First-principles data

Experimentally, unstrained InSb (zincblende, F-43m) has a shear modulus of 24.2 GPa (isotropic polycrystal average) and a Young's modulus of 61.9 GPa (isotropic polycrystal average). Within DFT (PBEsol), rhombohedral indium monoantimonide (InSb) (R3m, #160) (fixed BiSb cell) is found to have a density of states within about 0.2 eV of the Fermi level of 0.725 states/eV per atom, a mean Fermi velocity of 8.965 10⁵ m/s, a shear modulus (Hill average) of 11.17 GPa, a Young's modulus (Hill average) of 28.83 GPa, an elastic constant C11 of 39.10 GPa and an elastic constant C12 of 12.65 GPa.
tetragonal TaRe2Ga (P4/mmm, #123) was studied in v2-sregTM, where its density of states within about 0.2 eV of the Fermi level equals 0.781 states/eV per atom and its mean Fermi velocity equals 4.458 10⁵ m/s.
Within revTPSS, NbMoIr6 (P-6m2) (+2.4% uniaxial strain along [1-100], other dimensions held) (remark: doubtful: the average over energy may be far from the value at the Fermi level itself, and can even change the other way) is found to have a density of states within about 0.2 eV of the Fermi level of 0.501 states/eV per atom.
Within hybrid DFT (HSE06), trigonal Au2SnP2 (P-3m1, #164) is found to have a density of states within about 0.2 eV of the Fermi level of 0.325 states/eV per atom.
Hf3Te2 (I4/mmm) (+2.4% biaxial strain in the (001) plane) was studied in TASK, where its density of states within about 0.2 eV of the Fermi level equals 0.407 states/eV per atom.
Within rMS-RPBEl, cubic Ba4AsTe3 (Pm-3m, #221) is found to have a density of states within about 0.2 eV of the Fermi level of 0.696 states/eV per atom.
cubic MoMnRuZn (F-43m, #216) was studied in rVV10, where its density of states within about 0.2 eV of the Fermi level equals 0.815 states/eV per atom, its mean Fermi velocity equals 2.327 10⁵ m/s, its spin polarisation near the Fermi level equals -74.88 % and its largest spin moment on one atom equals 0.968 μB.
rhombohedral CuInGe2O6 (R3, #146) was studied in DFT-LDA, where its density of states within about 0.2 eV of the Fermi level equals 0.444 states/eV per atom.